## hydrogen interstitial in a-InGaZnO4, 168-atom sample no. 8
DD-PBE0 + transition-state theory with r²SCAN prefactors results
remark: a learned potential made the glass; the activation energy is too high, to judge by measurements; corrected for the glass's own relaxation
log10 of the defect's diffusivity in cm²/s (charge +1, at 100 °C): -19.6
log10 of the defect's diffusivity in cm²/s (charge +1, at 200 °C): -15.8
log10 of the defect's diffusivity in cm²/s (charge +1, at 300 °C): -13.4
log10 of the defect's diffusivity in cm²/s (charge +1, at 400 °C): -11.7

## O-site vacancy in amorphous quaternary In–Ga–Zn–O, In:Ga:Zn = 1:1:4, 156-atom sample no. 2
r²SCAN + transition-state theory results
remark: a learned potential made the glass; not checked against measurements; corrected for the glass's own relaxation
log10 of the defect's diffusivity in cm²/s (charge +2, at 100 °C): -17.1
log10 of the defect's diffusivity in cm²/s (charge +2, at 200 °C): -13.4
log10 of the defect's diffusivity in cm²/s (charge +2, at 300 °C): -10.9
log10 of the defect's diffusivity in cm²/s (charge +2, at 400 °C): -9.3

## oxygen vacancy (V_O) in a-Ga2O3, 180-atom sample no. 6
r²SCAN + transition-state theory results
remark: a learned potential made the glass; not checked against measurements; corrected for the glass's own relaxation
log10 of the defect's diffusivity in cm²/s (charge +2, at 100 °C): -26.3
log10 of the defect's diffusivity in cm²/s (charge +2, at 200 °C): -21.0
log10 of the defect's diffusivity in cm²/s (charge +2, at 300 °C): -17.5
log10 of the defect's diffusivity in cm²/s (charge +2, at 400 °C): -15.1

## a-In-Ga-O (In:Ga = 3:1) containing an H_i defect, mean over samples
HSE06 (relaxed in HSE06) + transition-state theory with r²SCAN prefactors results
remark: a learned potential made the glass; the activation energy is too high, to judge by measurements
log10 of the defect's diffusivity in cm²/s (charge +1, at 100 °C): -18.0
log10 of the defect's diffusivity in cm²/s (charge +1, at 200 °C): -14.5
log10 of the defect's diffusivity in cm²/s (charge +1, at 300 °C): -12.3
log10 of the defect's diffusivity in cm²/s (charge +1, at 400 °C): -10.7